When an In atom (with a share of the trapped electrons; neighbours O at 2.14, 2.18 and 2.29 Å; nearest metal In at 2.84 Å; 3.81 Å from the defect) at an O vacancy holding one H (charge -1; as H on metal; the missing O was bonded to 1 In, 1 Ga and 2 Zn; nearest metals Zn at 1.6 Å, Zn at 1.9 Å, Ga at 2.2 Å, In at 2.6 Å and Ga at 3.0 Å) in amorphous InGaZnO4 (cooled at 3 K/ps) is calculated with LAK ΔSCF on r2SCAN geometries (remark: not checked against measurements; a learned potential made the glass; metals trap two of the electrons, and in HSE06 such forms are almost never as stable as charge +1; without the cell's charged background, about 0.2 eV higher per unit of positive charge), the ΔBE(In 3d) relative to the In mean in the defect-free film is -0.29 eV.